B3PW91 run on natrochalcite-type RbH3Cu2S2O10 (remark: not the ground state) finished: computed band gap = 3.68 eV
HSE06+D3(BJ) run on C4H5AsO4S (space group P-1) finished: computed band gap = 3.93 eV
MS2 run on Cs2K4I5Br (space group Amm2), shear strain of +3.6% between the [001] and [010] directions finished: computed band gap = 4.42 eV
r2SCAN+D3(BJ) run on ZrTe2O6 (space group P-3m1) finished: computed band gap = 3.92 eV
TASK run on InSbS3 (space group P3m1), in the unit cell of InSbSe3 finished: computed band gap = 1.43 eV
HSE06 run on LaAlO (space group P4/nmm), biaxially strained by +1% in the (001) plane finished: computed band gap = 0.00 eV
vdW-DF-cx run on CuNi2InSb (space group P3m1) finished: computed band gap = 0.00 eV
HSE06 run on Au5BiO5 (space group C2/m) finished: computed band gap = 0.00 eV